DFT results

[PET-OMAD-S (machine-learned potential)] SrScAgTe3 [Cmcm]: Hill shear modulus = 17.31 GPa, E_VRH = 45.47 GPa, ω_max(Γ) of the simulation cell = 208.2 cm-1, Poisson's ratio from the Hill-averaged bulk and shear moduli = 0.313, longitudinal wave speed c_L in a polycrystal = 3.211 km s⁻¹, isotropic aggregate V_S = 1.675 km s⁻¹
[r²SCAN] SrHfB2C2 [P-3m1], O incorporated on the C sublattice (O_{C}), sublattice concentration 1/8: DOS within ~0.4 eV of E_F = 0.204 states/eV per atom
[GGA-PBEsol] Zn2TaN3 [Cmc21], (100) surface, 9.7 Å film: γ_surf = 1.1 J/m2
[HISS+SOC] TiPt2Al [P4/mmm], (110) facet, t_film = 6.0 Å (remark: doubtful): DOS within ~0.2 eV of E_F = 0.371 states/eV per atom
[GGA-PBEsol] ZrPdAg [I4mm], (110) facet, t_film = 12.3 Å: DOS within ~0.2 eV of E_F = 0.617 states/eV per atom
[GGA-PBEsol] BaSn2Te3 [Pmc21], (110) surface, 4.1 Å film: valence band maximum below the vacuum level = 4.8 eV
[optB88-vdW] Mg2Cu [Fddd] (remark: doubtful: it includes the strain energy of another functional's geometry): ΔE_f = -0.1 eV atom⁻¹; vs measured: formation enthalpy = -28.8 kJ/mol, or -0.0995 eV/atom (298 K)
[r²SCAN] SrIr2SnSb [P4/nmm], As incorporated on the Sn sublattice (As_{Sn}), 25% As substitution: a = 4.442 Å, unit cell dimension c = 10.92 Å, average distance from the dopant site to its 4 nearest neighbors = 2.533 Å, atomic volume change ΔΩ/Ω_0 = -1.735 %
[HSE] AgZnVO4 [I-4], (100) facet, t_film = 12.6 Å: conduction band minimum below the vacuum level = 4.2 eV
[r2SCAN+D3(BJ)] Ti6WO12 [R-3], (10-11) surface, 11.3 Å film: maximum spin magnetic moment on a single atom = 0.441 Bohr magnetons
[r²SCAN] In4AlGaP2Bi4 [C222]: mixing energy relative to In2GaPBi2 and In2AlPBi2 in the I-4m2 structure = 0.812 meV per atom
[SCAN] Ga [Cmcm], (110) facet, t_film = 10.5 Å (remark: doubtful: it includes the strain energy of another functional's geometry): γ_surf = 0.6 J/m2; vs measured: Ga (Cmce): mean surface energy = 0.77 J/m² (293 K)
[HSE] Hg2SrZnO4 [P2/m]: conduction-band effective mass = 0.51 m0
[HSE] Cd4ZnSe3S2 [C2]: mixing energy relative to Cd4ZnS5 and Cd4ZnSe5 in the I-4 structure = 3.785 meV per atom
[DD-RSH-CAM] triclinic CaGe2O5, Cu incorporated on the Ge sublattice (Cu_{Ge}) (site 3 of 3), sublattice concentration 1/8: computed gap between the highest occupied and lowest unoccupied levels = 3.284 eV, total spin moment per cell = 3 Bohr magnetons, maximum spin magnetic moment on a single atom = 1.050 Bohr magnetons
[r²SCAN] RuCoNiAl [I-4m2], neutral interstitial B (B_{i}), calculated in a cell of 32 atoms: DOS within ~0.4 eV of E_F = 0.686 states/eV per atom, spin polarization near E_F = -38.74 %, total spin moment per cell = 27.26 Bohr magnetons, maximum spin magnetic moment on a single atom = 1.959 Bohr magnetons